- tetragonal La5Ag4Cu (space group P4/mmm), (101)-oriented surface, t_film = 14.5 Å: GGA-PBEsol surface energy γ 0.99 J m-2